Computed values

With GGA-PBE, we obtain for an ultrathin sheet of FeS a mean nearest-neighbour distance of 2.170 Å, a thickness t measured between outermost atomic centres of 2.436 Å, a cell parameter a of 3.591 Å and an average S-site bond length (4 nearest neighbors) of 2.170 Å.